Crystal; Space group; Case; Theory; Remark; Result
gas-phase reaction cyclo[C(CH2CH3)(SiCl3)CHCHCHCH] → cyclo[C(SiCl3)CHCHCHCH] + C2H5; -; -; PBE0-D3(BJ); -; "ΔH_rxn at 298 K 283.2 kJ mol⁻¹; ΔS_reaction (T = 298 K, P = 1 bar) 217 J/(mol K)"
low-density amorphous structure of InGaZnO4 at 5.53 grams per cubic centimetre; -; "In atom (bonded to 6 O; 3.94 Å from the defect) at an O vacancy (charge +2; the missing O was bonded to 3 In and 1 Ga; nearest metals Ga at 2.1 Å, In at 2.3 Å, In at 2.6 Å, In at 2.6 Å and Ga at 3.3 Å)"; DFT (r2SCAN); "not checked against measurements; a learned potential made the glass; includes a lasting rearrangement of the glass; without the cell's charged background, about 0.2 eV higher per unit of positive charge; with the core hole its sign may differ"; "In 1s binding energy shift without final-state effects, relative to the In average in the defect-free film 0.11 eV; ΔE_B(In 1s, initial state) with respect to the same site in the defect-free cell 0.19 eV"
monoclinic ZrO2; P21/c, #14; Ga substitutional on Zr (GaZr), charge -1, atom: O with 3 Zr at 2.07 to 2.13 Å, 2.7 Å from the defect; HSE06 ΔSCF on r2SCAN geometries; such values missed their lab check; "O 1s core-level shift relative to the same site in the perfect crystal -0.79 eV; O 1s core-level binding energy shift relative to the average over O sites in the perfect crystal -0.54 eV"
Si solute at the Σ9(221)[1-10] STGB in fcc Rh; -; replacing rhodium 1.7 Å from the grain-boundary plane, one solute atom for every 0.87 nm²; DFT (r2SCAN); this method missed its lab check; ΔE_seg (bulk Rh substitutional reference, negative = exothermic segregation) -0.04 eV
Ba-doped polar orthorhombic HfO2 (Pca2₁) with Ba on 3.12% of cation sites and charge-compensating vacancies on 1.56% of O sites; -; in-plane lattice fixed to the polar phase's (111) plane at -2% biaxial strain, most stable orientation of this phase, one Hf31BaO63 special quasirandom structure; DFT-PBEsol; not checked against measurements; "short lattice constant of the pseudocubic cell 4.984 angstrom; intermediate pseudocubic lattice constant 5.032 angstrom; longest pseudocubic lattice constant 5.203 angstrom"
fluorine-terminated silicon (100) in the 2×1 reconstruction (one F at each end of every dimer); -; one impact of a neutral 15 eV Ar atom, incident along the normal, aimed at a point 0.1 Å from the highest atom, which is F, on a line that passes 0.11 Å from F 1.5 Å above the top and 0.60 Å from Si at the top, slab at 0 K, at the moment of the greatest force on the projectile; r2SCAN molecular dynamics; "the total energy wasn't well conserved; one trajectory, not a mean"; kinetic energy carried by the projectile 6.12 eV
gaseous AlPhCl2⁺; -; doublet, cation of: dichloro(phenyl)aluminium; ωB97X-D3(BJ); -; "distance from the aluminum centre to a ligand carbon atom 1.966 angstrom; distance from the aluminum centre to a ligand chlorine atom 2.056 angstrom; C–Al–Cl valence angle 116 degrees; θ_Cl-Al-Cl 128 degrees"
otherwise clean mixed-dimer InP(001)-(2×4) surface; -; "reaction AsH3(g) + CH3* → AsH2* + CH4(g) (exchange with a surface group; the molecule's H atom bonds to the surface group's C atom, and the rest of the molecule stays on the surface) at a surface In atom, H on an adjacent P, 2.77 nm² surface cell"; HSE06-D3(BJ)//r2SCAN+rVV10; not checked against measurements; "E_ads before reaction (negative = bound) -0.42 eV; reaction energy ΔE, separated reactants → separated products -1.26 eV; reaction energy excluding product desorption (separated reactants to adsorbed products) -1.39 eV; desorption energy of the volatile product 0.13 eV"
neutral N atom interacting with a neutral Na atom in vacuum; -; spin-polarized (unrestricted), lowest state found; scalar-relativistic r2SCAN; -; "⟨S^2⟩ at 1.3 Å separation 0.00; ⟨S^2⟩ at 1.4 Å separation 2.01; ⟨S^2⟩ at 1.5 Å separation 2.02; ⟨S^2⟩ at 1.6 Å separation 2.02; ⟨S^2⟩ at 1.8 Å separation 2.02; ⟨S^2⟩ at 2 Å separation 2.12"
Ga-Zn-O in the amorphous phase (Ga:Zn at. ratio 1:1); -; "O atom (bonded to 1 Ga and 3 Zn; 3.46 Å from the defect) at interstitial H (charge -1; as a hydroxyl; nearest metals Ga at 2.5 Å, Ga at 2.5 Å, Zn at 2.5 Å, Zn at 2.6 Å and Zn at 2.8 Å)"; LAK on r2SCAN geometries; "such values missed their lab check; a learned potential made the glass; metals trap two of the electrons, and in HSE06 such forms are almost never as stable as charge +1"; C_Q(¹⁷O) 2.61 MHz
reaction O2* → 2 O* on Ru/Si-terminated CsCl-type RuSi(110) precovered with 13.4 O per nm²; -; lateral cell area: 0.97 nm²; harmonic transition-state theory on r2SCAN+rVV10//rev-vdW-DF2; "the same calculation in rev-vdW-DF2 missed its lab check on clean surfaces' barriers; the layer has a lower arrangement that the search missed; the surface itself rearranges; the layer rearranges into a higher form than its reference, and a lower one may exist; may include a further rebuilding of the surface; the path may rise further; any barrier to entering the layer is left out; only an estimate, as no saddle converged"; log10 of the reactive sticking probability at 300 °C, assuming no blocking by the layer 0.0
fluorite-type NiSi2; -; S substitutional on Si (SSi); DFT (r2SCAN); not checked against measurements; "relaxation volume 4.2 Å³; strain derivative of the formation energy under tensile biaxial strain in the (001) plane -26 meV/%; strain coefficient of the formation energy for uniaxial stress along [100], tension positive -8 meV/%"
subsurface interstitial O under the Ir(111) surface; -; the most weakly bound atom of an adsorbed layer of 10.3 O atoms/nm² (6 per cell), with the others left on the surface, most stable site 2.15 to 4.3 Å deep; BEEF-vdW on rescaled rev-vdW-DF2 geometries; the same calculation in rev-vdW-DF2 missed its lab check on pure metals; E − E(O on surface) 2.99 eV
gaseous VBr2; -; name: vanadium dibromide; binary-encounter-Bethe (BEB) theory on Hartree-Fock orbitals with an ωB97M-V threshold; "not checked against measurements; Hartree-Fock's electronic state may differ from DFT's; may be too high, from the shift of the highest orbital"; "total electron impact ionisation cross-section at 10 eV 0.396 Å²; total electron impact ionisation cross-section at 12 eV 1.74 Å²; total electron impact ionisation cross-section at 15 eV 4.26 Å²; total electron impact ionisation cross-section at 20 eV 7.53 Å²; total electron impact ionisation cross-section at 30 eV 10.9 Å²; total electron impact ionisation cross-section at 50 eV 12.9 Å²"
amorphous Si3N4 with 4.3 NH2 and 4.3 NH per nm², carrying the product of N-H* + MoOF4 → N-MoOF3* + HF; -; H2 adsorbed, 1.16 nm² cell; transition-state theory on rev-vdW-DF2//r2SCAN+rVV10; "not checked against measurements; one patch of a glass that a learned potential made; the slab has a lower form"; "decadic logarithm of the molecular desorption rate constant in s⁻¹ at 350 °C 13.0; decadic logarithm of the molecular desorption rate constant in s⁻¹ at 450 °C 13.0"
amorphous Al2O3 film surface with an areal OH density of 7.2/nm²; -; reaction SiMe3Cl → SiMe3* + Cl* (SiMe3Cl = chlorotrimethylsilane), 1.11 nm² surface unit cell, gas-phase pressure of 10 Pa; transition-state theory on HSE06-D3(BJ)//r2SCAN+rVV10; "r2SCAN+rVV10 missed its lab check on sticking probabilities; one patch of a glass that a learned potential made; the slab has a lower form; with estimated vibrations"; log10[k(250 °C)/s⁻¹] for the adsorbed precursor state reacting -0.8
amorphous In-Ga-Zn oxide (In:Ga:Zn = 2:1:1); -; In atom (bonded to 5 O at 2.00 to 2.56 Å), defect-free, quenched sample 1; r2SCAN with semicore states; "such values missed their lab check, which had only other elements; a learned potential made the glass"; nuclear quadrupole interaction constant C_Q(¹¹⁵In) -164 MHz
the first transition state in the aqueous cleavage of the Nb-O bond of NbO(OH)2-ONbO(OH)2 (a cluster model of Nb2O5) by HF; -; "3 further explicit waters, etchant at 1 mol/L, a path on which the metal first binds the new group; at this point: Nb-F forms and 2 H transfers"; B3LYP-D4/C-PCM; -; "Nb-O bond distance (bond to the leaving group) 1.912 angstrom; magnitude of the unstable-mode frequency 96 cm-1; length of the forming Nb–F bond 2.759 angstrom; angle of the bond being formed to the leaving-group bond 76 degrees"
clean W(110); -; "reaction Zr(NMe2)4 → Zr(NMe2)3* + NMe2* (Zr(NMe2)4 = tetrakis(dimethylamido)zirconium) at a full inhibitor layer of acetylacetone (enol) (bound by Hacac → C5H7O2* + ½ H2; 2.7 per nm²), 1.48 nm² surface unit cell, gas-phase pressure of 10 Pa"; transition-state theory on optB88-vdW//r2SCAN+rVV10; "not checked against measurements; from a constrained structure, not a true saddle; the inhibitors move aside, over an unknown barrier; the product can fall back, so it assumes a further step that takes 1 s; with estimated vibrations"; "lg(r_net / s⁻¹) per site, competing pathways excluded, T = 150 °C -33.9; lg(r_net / s⁻¹) per site, competing pathways excluded, T = 250 °C -31.3; lg(r_net / s⁻¹) per site, competing pathways excluded, T = 350 °C -29.6"
4H-SiC; P63mc, #186; defect pair of the C vacancy and an O substitutional on C (VC–OC), 4H polytype, charge -1, spin 1/2, on the hexagonal site of C and the quasi-cubic site of C, about Cs symmetry, nucleus: Si with 3 C at 1.90 to 1.97 Å and 1 Si at 2.42 Å, 2.42 Å from the atom with the most spin, mean of 2 alike; r2SCAN on HSE06 geometries; the isotropic part lacks core polarization; "isotropic hyperfine interaction with the ²⁹Si nucleus -93.7 MHz; silicon-29 dipolar hyperfine coupling constant (A∥ − A_iso)/2 -10.6 MHz"
neutral Mn atom interacting with a neutral Rb atom in vacuum; -; lowest-energy state found, with respect to the isolated atoms; scalar-relativistic CCSD(T); not checked against measurements; "V(r = 1.4 Å) 23.62 eV; V(r = 1.8 Å) 6.439 eV; V(r = 2.6 Å) 1.385 eV; V(r = 2.8 Å) 0.811 eV; V(r = 3 Å) 0.423 eV; V(r = 3.25 Å) 0.131 eV"
pristine NiAl(110); -; C atom (bonded to 3 H and C) of intact adsorbed EtCOOH, at a coverage of 1.08/nm²; r2SCAN ΔSCF on r2SCAN+rVV10 geometries; "its lab check passed, but had no case like this; the hole is probably overscreened in this small cell; a charge-transfer final state, so the main line may lie higher"; C 1s XPS peak position on a Fermi-referenced binding-energy scale calibrated with one measured line 286.17 eV
the reaction MoOCl4* → MoCl4* + O* on Mo(321) precovered with 10.8 O per nm²; -; 1.11 nm² cell; harmonic transition-state theory on r2SCAN+rVV10//rev-vdW-DF2; "the same calculation in rev-vdW-DF2 missed its lab check on clean surfaces' barriers; the layer rearranges into a higher form than its reference, and a lower one may exist; it may split as it lands; the barrier may be far too high, as the top wasn't joined to the reactant; no saddle, as the path falls straight to the products; may be too fast, as any rise to the separated fragments isn't counted"; "log10 of the rate constant of the forward reaction in s⁻¹ at 200 °C 6.5; log10 of the rate constant of the forward reaction in s⁻¹ at 300 °C 7.5; log10 of the rate constant of the forward reaction in s⁻¹ at 400 °C 8.3"
the gas-phase silylation Cu(dmap)2 + SiH4 → Cu(SiH3)(dmap) + Hdmap; -; Hdmap: 1-dimethylamino-2-propanol, dmap: 1-dimethylamino-2-propoxide; transition-state theory with Eckart tunneling on r2SCAN-D4//ωB97X-D3(BJ); not checked against measurements; "log₁₀ of the rate coefficient in cm³ molecule⁻¹ s⁻¹ at 100 °C in the high-pressure limit -25.3; log₁₀ of the rate coefficient in cm³ molecule⁻¹ s⁻¹ at 200 °C in the high-pressure limit -22.7; log₁₀ of the rate coefficient in cm³ molecule⁻¹ s⁻¹ at 300 °C in the high-pressure limit -20.9; log₁₀ of the rate coefficient in cm³ molecule⁻¹ s⁻¹ at 400 °C in the high-pressure limit -19.7"